First-principles data

DFT-PBEsol run on LaAg2O4 (space group No. 88), neutral La monovacancy, 28-atom supercell finished: density of states within about 0.4 eV of the Fermi energy = 0.345 states/eV per atom
BEEF-vdW run on NbVAl6 (space group No. 123) finished: density of states within about 0.4 eV of the Fermi energy = 0.230 states/eV per atom